FePd5Cu4 (space group P4/mmm)
functional: r2SCAN with spin–orbit coupling
MAE per unit volume: 0.071 MJ/m³
MCA energy: 0.060 meV per magnetic atom
magnetocrystalline anisotropy field μ₀H_A: 0.52 T
magnetic hardness parameter: 0.86
theoretical (BH)_max: 24 kJ/m³

RhNiFeTi (space group Pmmm, No. 47)
functional: r2SCAN with spin–orbit coupling
MAE per unit volume: 0.20 MJ/m³
MCA energy: 0.063 meV per magnetic atom
magnetocrystalline anisotropy field μ₀H_A: 0.80 T
magnetic hardness parameter: 0.81
theoretical (BH)_max: 76 kJ/m³

CsVS2O8 (space group P-3, No. 147)
functional: r2SCAN with spin–orbit coupling
MAE per unit volume: -0.097 MJ/m³
MCA energy: -0.11 meV per magnetic atom

Al5GaMn4 (space group C2/m, No. 12)
functional: r2SCAN with spin–orbit coupling
MAE per unit volume: 0.062 MJ/m³
MCA energy: 0.015 meV per magnetic atom
magnetocrystalline anisotropy field μ₀H_A: 0.18 T
magnetic hardness parameter: 0.32
theoretical (BH)_max: 99 kJ/m³

VCr2Na2Se6 (space group C2/m, No. 12)
functional: r2SCAN with spin–orbit coupling
MAE per unit volume: 0.10 MJ/m³
MCA energy: 0.051 meV per magnetic atom

Pd6FeZr (space group P4/mmm, No. 123)
functional: r2SCAN with spin–orbit coupling
MAE per unit volume: -0.043 MJ/m³
MCA energy: -0.033 meV per magnetic atom

Fe4ScB2 (space group Cmmm, No. 65)
functional: r2SCAN with spin–orbit coupling
MAE per unit volume: 0.015 MJ/m³
MCA energy: 0.0018 meV per magnetic atom

ScFeIn2 (space group Cmcm)
functional: r2SCAN with spin–orbit coupling
MAE per unit volume: 0.048 MJ/m³
MCA energy: 0.024 meV per magnetic atom

Co2Rh3Pt3 (space group Pmmm)
functional: r2SCAN with spin–orbit coupling
MAE per unit volume: 1.42 MJ/m³
MCA energy: 0.49 meV per magnetic atom
magnetocrystalline anisotropy field μ₀H_A: 5.1 T
magnetic hardness parameter: 1.91
theoretical (BH)_max: 97 kJ/m³

Fe2PdPt9 (space group P4/mmm)
functional: r2SCAN with spin–orbit coupling
MAE per unit volume: -1.04 MJ/m³
MCA energy: -0.58 meV per magnetic atom

NiCo2Y (space group R-3m, No. 166)
functional: r2SCAN with spin–orbit coupling
MAE per unit volume: 1.42 MJ/m³
MCA energy: 0.26 meV per magnetic atom

Mn3Al5 (space group Cmmm)
functional: r2SCAN with spin–orbit coupling
MAE per unit volume: 0.031 MJ/m³
MCA energy: 0.0073 meV per magnetic atom

PdMnTi4 (space group P4/mmm, No. 123)
functional: r2SCAN with spin–orbit coupling
MAE per unit volume: 0.0061 MJ/m³
MCA energy: 0.0036 meV per magnetic atom

RhRuNi2 (space group Cm, No. 8)
functional: r2SCAN with spin–orbit coupling
MAE per unit volume: 0.027 MJ/m³
MCA energy: 0.0040 meV per magnetic atom

HfMnPt6 (space group P4/mmm)
functional: r2SCAN with spin–orbit coupling
MAE per unit volume: -1.69 MJ/m³

TiVCr (space group I4mm)
functional: r2SCAN with spin–orbit coupling
MAE per unit volume: -0.080 MJ/m³
MCA energy: -0.011 meV per magnetic atom

Pt8Co2Mn (space group C2/m, No. 12)
functional: r2SCAN with spin–orbit coupling
MAE per unit volume: 1.86 MJ/m³
MCA energy: 0.62 meV per magnetic atom
magnetocrystalline anisotropy field μ₀H_A: 6.0 T
magnetic hardness parameter: 1.98
theoretical (BH)_max: 119 kJ/m³

RuFeY2Si2 (space group P-4m2, No. 115)
functional: r2SCAN with spin–orbit coupling
MAE per unit volume: 0.11 MJ/m³
MCA energy: 0.077 meV per magnetic atom

RbFeP2O7 (rubidium iron diphosphate) (space group P21/c, No. 14)
functional: r2SCAN with spin–orbit coupling
MAE per unit volume: 0.028 MJ/m³
MCA energy: 0.027 meV per magnetic atom

Nb3Fe8Pt (space group P3m1)
functional: r2SCAN with spin–orbit coupling
MAE per unit volume: -2.31 MJ/m³
MCA energy: -0.29 meV per magnetic atom

Mn2TiTe4 (space group C2/m)
functional: r2SCAN with spin–orbit coupling
MAE per unit volume: 0.27 MJ/m³
MCA energy: 0.10 meV per magnetic atom
magnetocrystalline anisotropy field μ₀H_A: 1.1 T
magnetic hardness parameter: 0.92
theoretical (BH)_max: 81 kJ/m³

AlIr4Mn3 (space group Pmmm, No. 47)
functional: r2SCAN with spin–orbit coupling
MAE per unit volume: 4.61 MJ/m³
MCA energy: 1.1 meV per magnetic atom

Zr3Co2Zn3 (space group P-62m)
functional: r2SCAN with spin–orbit coupling
MAE per unit volume: -0.18 MJ/m³
MCA energy: -0.077 meV per magnetic atom

Co6LiP4 (space group P-6m2, No. 187)
functional: r2SCAN with spin–orbit coupling
MAE per unit volume: 0.050 MJ/m³
MCA energy: 0.013 meV per magnetic atom